{"compound": "monoclinic hafnium dioxide", "space_group": "P2_1/c, no. 14", "system": "vacancy on the O sublattice adjacent to a S atom occupying an O lattice site", "method": "r²SCAN", "remark": "a level of S_O–v_O may be missing", "metastable ε(5+/4+) − Ev [eV]": -0.52, "metastable ε(4+/3+) − Ev [eV]": 1.25, "metastable ε(3+/2+) − Ev [eV]": 0.39, "metastable acceptor ionization energy (0/-) [eV]": 4.52, "metastable ε(-/2-) − Ev [eV]": 4.54}